PET-OMAD-S+D3(BJ) (machine-learned potential) predicts that CuCN in P6mm (on the lattice of AuCN) (remark: doubtful: it relaxed to a cell whose proportions differ from the given one's by over 8%; without LO-TO splitting) has a highest optical phonon frequency at Γ of 2109 1/cm.